DFT results

amorphous In-Ga mixed oxide with a molar In-to-Ga ratio of 3:1, In atom (bonded to 6 O; 3.47 Å from the defect) at interstitial H (charge -1; as a hydroxyl; nearest metals In at 2.6 Å, Ga at 2.6 Å, In at 2.8 Å, In at 2.8 Å and In at 3.1 Å) by HSE06 on r²SCAN geometries (remark: such values missed their lab check, which had only other elements; a learned potential made the glass; it may ionize in a larger cell; metals trap two of the electrons, and in HSE06 such forms are almost never as stable as charge +1; includes a lasting rearrangement of the glass) => quadrupole coupling C_Q of ¹¹⁵In 226 MHz